{"formula": "Zn2BeTe3", "sg": "Cc, monoclinic", "xc": "r²SCAN+rVV10", "magnetization M [μB per atom]": 0.00}
{"formula": "Sc3Zr2Si3", "sg": "P63/mcm", "case": "(10-10) surface", "xc": "DFT (r2SCAN)", "surface energy σ [J/m²]": 1.67}
{"formula": "Pb3O4", "sg": "Pbam", "case": "(110) surface", "xc": "DFT (r2SCAN)", "ΔE_H* (anion site) [eV]": -0.50}
{"formula": "HgNb15N16", "sg": "Fmm2, orthorhombic", "xc": "DFT (r2SCAN)", "ΔHf [eV/atom]": -1.10}
{"formula": "Hf3ZrN2", "sg": "C2/m", "case": "species: N2", "xc": "DFT (r2SCAN)", "average N2 desorption energy for complete release [eV per molecule]": 8.15, "theoretical gravimetric N2 release capacity [%]": 4.3}
{"formula": "InMo6Se4S4", "sg": "P1, triclinic", "xc": "DFT (r2SCAN)", "volume [Å³ per atom]": 20.1}
{"formula": "Cs2NiO2", "sg": "I4/mmm, tetragonal", "case": "(110) slab", "xc": "r²SCAN+U", "ionization energy [eV]": 4.26}
{"formula": "Mg36O", "sg": "P3m1, trigonal", "case": "no spin", "xc": "DFT (r2SCAN)", "ΔHf [eV/atom]": -0.12}
{"formula": "Sc5In2O2", "sg": "Imma, orthorhombic", "xc": "DFT (r2SCAN)", "volume [Å³ per atom]": 19.1}
{"formula": "PtGa3(NO2)4(NO3)16", "sg": "C2", "case": "(11-1) surface", "xc": "r²SCAN+rVV10", "remark": "perhaps lowered by a distortion", "surface energy σ [J/m²]": 0.18}
{"formula": "cobalt hydrogencyanamide", "sg": "Pnnm, orthorhombic", "xc": "hybrid DFT (HSE06)", "calculated band gap [eV]": 3.25}
{"formula": "rock-salt chromium nitride", "sg": "Fm-3m, cubic", "case": "Al interstitial defect (Al_{i})", "xc": "DFT (r2SCAN)", "binding energy for single-Al insertion [eV]": -6.81, "intercalation voltage for one added Al atom [V]": -2.27, "volume change on inserting one Al atom [Å³]": 19.6, "change in total cell magnetisation on addition of one aluminum atom [μ_B]": 0.07}
{"formula": "Ag2InGaSe4", "sg": "I-4, tetragonal", "xc": "a fit to the RPA's screening (on r²SCAN's bands)", "inverse screening length [Å⁻¹]": 1.19}
{"formula": "BaCuTe2", "sg": "P4/nmm, tetragonal", "xc": "r²SCANh", "ΔHf [eV/atom]": -1.12}
{"formula": "FeIn(BO3)2", "sg": "R-3, rhombohedral", "xc": "DFT (r2SCAN)", "ΔHf [eV/atom]": -2.20}
{"formula": "cubic barium titanate", "case": "(211) slab", "xc": "DFT (r2SCAN)", "ionization energy [eV]": 6.15}